At the PET-OMat-S (machine-learned potential) level, KGaBr$_3$ (R3c) shows an enthalpy of formation of -1.2 eV per atom.
According to DFT (r2SCAN), Zr$_3$C (P6$_3$22) (remark: doubtful: it includes the strain energy of another functional's geometry) has an enthalpy of formation of -0.5 eV per atom.
According to revPBE, NaLaHf$_2$O$_6$ (Fm-3m) (remark: doubtful: it includes the strain energy of another functional's geometry) has an enthalpy of formation of -3.0 eV per atom.
At the LAK level, PbSrSn$_2$Se$_6$ (Imm2) (remark: doubtful: it includes the strain energy of another functional's geometry) shows an enthalpy of formation of -0.6 eV per atom.
At the PET-OMat-S (machine-learned potential) level, LaAgAu (P-6m2) shows an enthalpy of formation of -0.6 eV per atom.
At the DFT-PBEsol level, TaNF (Cmmm) shows an enthalpy of formation of -1.5 eV per atom.
At the DFT (LDA) level, a sheet of BiSbSe2Te shows an enthalpy of formation of -0.2 eV per atom.
At the DFT (LDA) level, Ruddlesden–Popper Sr$_3$V$_2$O$_7$ (remark: doubtful: it includes the strain energy of another functional's geometry) shows an enthalpy of formation of -3.2 eV per atom.
According to SevenNet-l3i5 (machine-learned potential), Sb3B5N8 (P3m1) (remark: doubtful: it includes the strain energy of another functional's geometry) has an enthalpy of formation of 0.2 eV per atom.
According to PET-OMAD-S (machine-learned potential), 6H-SiC has an enthalpy of formation of -0.3 eV per atom. Measurements on it find a formation enthalpy of -65.2 kJ/mol (6H, 298 K).
According to DFT (LDA), InScS$_3$ (P6$_3$/mmc) has an enthalpy of formation of -1.4 eV per atom.
According to DFT-PBE, ordered Cd$_{0.6}$Hg$_{0.4}$S$_{0.8}$Se$_{0.2}$ (R3m) has an enthalpy of formation of -0.4 eV per atom.